* Bi1 O2 Sc1 Se1 in Cmcm: PBE avg. distance from Sc to its 4 NNs 2.071 Å
* Ga1 In1 N3 Sc1 in P2$_{1}$: LDA avg. distance from Sc to its 4 NNs 2.078 Å
* Sc3BiO4Se2 in Amm2: PBE avg. distance from Sc to its 4 NNs 2.085 Å
* InGaSc2O6 in Cm: PBEsol avg. distance from Sc to its 4 NNs 2.047 Å
* MgSc6HfO12 in C2: PBE avg. distance from Sc to its 4 NNs 2.027 Å